{"compound": "iPrOH adsorbed on Mo(110), with half a layer of O in threefold hollows (2×1)", "system": "intact molecule, surface coverage 0.89 nm^-2", "method": "rev-vdW-DF2", "shortest O_ads–Mo_surf bond distance [Å]": 2.37}
{"compound": "acetylacetone (enol) adsorbed on bare β-Mo2N(001)", "system": "intact molecule, surface coverage 0.69 nm^-2", "method": "vdW-DF2", "remark": "the surface is metastable, as it has a lower form", "shortest O_ads–Mo_surf bond distance [Å]": 2.14}